Calculated properties

Mo-doped Σ3 (112)[1-10] symmetric tilt grain boundary of fcc Cu, solute in place of Cu, solute density per area 1.6 nm⁻²; GGA-PBEsol (remark: the functionals differ on the solute's moment); m_Mo, magnetic moment of the Mo solute: 0.00 Bohr magnetons